{"formula": "GeSi3O8", "sg": "P3", "xc": "MACE-MPA-0 (machine-learned potential)", "formation enthalpy [eV per atom]": -2.67}
{"formula": "Ga2BiBr", "sg": "P-6m2", "xc": "rev-vdW-DF2", "formation enthalpy [eV per atom]": -0.21}
{"formula": "Ni3Cu4", "sg": "I4/mmm", "xc": "SCAN", "remark": "doubtful: it includes the strain energy of another functional's geometry", "formation enthalpy [eV per atom]": 0.04}
{"formula": "NbP", "sg": "P6_3/mmc", "case": "started as NiAs type", "xc": "PW91", "formation enthalpy [eV per atom]": -0.98}